Compound & Space group & Case & Functional & Average nearest-neighbor outward relaxation at the defect site [Å] & Displacement d$_{max}$ of the most displaced host atom [Å] \\
\hline
Sc4PAsSb2 & P2/m & neutral As-on-P antisite, 32-atom cell & r2SCAN meta-GGA & 0.041 & 0.043 \\
trigonal Ca$_{3}$Mg$_{2}$Cu$_{2}$P$_{4}$ & P-3m1, no. 164 & neutral calcium vacancy (9-fold site), 33-atom simulation cell & r2SCAN meta-GGA & 0.001 & 0.141 \\